Q: What does r2SCAN give for an O atom (bonded to 2 In and 1 Ga; 3.51 Å from the defect) at an O vacancy holding two H (charge +2; as one H on metal and a hydroxyl; the missing O was bonded to 2 In and 1 Ga; nearest metals Ga at 1.9 Å, In at 2.3 Å, In at 2.4 Å, In at 3.4 Å and Ga at 3.5 Å) in amorphous In-Ga oxide (In:Ga = 1:2) (remark: such values missed their lab check; a learned potential made the glass; includes a lasting rearrangement of the glass)?
A: The ¹⁷O quadrupole coupling constant (C_Q) is 6.28 MHz and the EFG tensor asymmetry is 0.15.